Simulation summary

r2SCAN predicts that B2 MgAg has an interband contribution to ε2 at 3 eV of 3.6 and an interband contribution to ε2 at 5 eV of 2.3.
r2SCAN gives CaGa4O7 (space group C2/c) a modulus of elasticity in shear of 36.7 GPa, an elastic modulus of 99.3 GPa, a Poisson's ratio of 0.35, a mass per unit volume of 4.41 g/cc, a modulus of hydrostatic compression of 113 GPa and a universal anisotropy index (5G_V/GR + KV/KR − 6) of 1.1.
r2SCAN predicts that the rubidium lithium plutonium oxide Rb₂Li₂PuO₄ (space group C2/m, monoclinic) has an energy separation to the next valence band of the same spin of 0.02 eV.
r2SCAN gives the silver zinc fluoride AgZnF₅ (space group P1̄, triclinic) an Ag–F nearest-neighbor distance of 1.92 Å and a Zn–F nearest-neighbor distance of 1.96 Å.
r2SCAN predicts that the gadolinium rhenium oxide Gd₃ReO₇ (space group Cmcm, orthorhombic) has an effective mass of electrons of 4.80 m_e.
r²SCAN+rVV10 gives ScPTe (space group Pmm2, orthorhombic) a Drude plasma energy ħΩ_p of 2.17 eV, a vF,rms of 4.03 ×10⁵ m/s, an interconnect figure of merit ρλ of 49.2 ×10⁻¹⁶ Ω m², a minimum unscreened plasma frequency of 0.26 eV, a maximum plasma energy ħω_p of 3.32 eV and a resistivity–mean free path product along the best axis of 20.1 ×10⁻¹⁶ Ω m².
r2SCAN predicts that the silver gold antimonide AgAuSb (space group F4̄3m, cubic) has a cell volume per atom of 22.7 Å³ per atom.
r2SCAN predicts that Ir₃Te₄S₂ (space group C2/m, monoclinic) has a n(Ir 5d) per atom summed over filled states of 7.9, an occupied Ir 5d band center relative to the Fermi level of -3.32 eV, a n(Te 5s) per atom summed over filled states of 1.8, an occupied Te 5s band center relative to the Fermi level of -12.34 eV, a n(Te 5p) per atom summed over filled states of 3.9 and an occupied Te 5p band center relative to the Fermi level of -4.33 eV.
r2SCAN predicts that the calcium copper nitride Ca₂CuN₂ (space group I4/mmm, tetragonal) has a mass per unit volume of 3.70 g/cc.
r²SCAN+rVV10 shifted to the HSE06 gap gives USe₂I₂ (space group P1̄, triclinic) a theoretical offset of the absorption onset above the band gap of 0.09 eV, a photon energy at which the direct absorption coefficient reaches 10 μm⁻¹ of 3.10 eV, a direct optical absorption coefficient α at λ = 589 nm of 0.00 per μm and a limiting efficiency of a 0.5-micrometre-thick solar cell based on the direct absorption spectrum of 14.9 %.
r2SCAN gives the hafnium nitride Hf₂N (space group P4₂/mnm, tetragonal) a ρ × λ (worst axis) of 24.2 ×10⁻¹⁶ Ω m².
r2SCAN gives the Sr-Ca-Ga compound Sr₂CaGa₄ (space group Immm, orthorhombic) an interband contribution to ε2 at 0.5 eV of 19, an interband contribution to ε2 at 0.75 eV of 21, an interband contribution to ε2 at 1 eV of 20, an interband contribution to ε2 at 1.25 eV of 18, an interband contribution to ε2 at 1.5 eV of 19 and an interband contribution to ε2 at 2 eV of 16.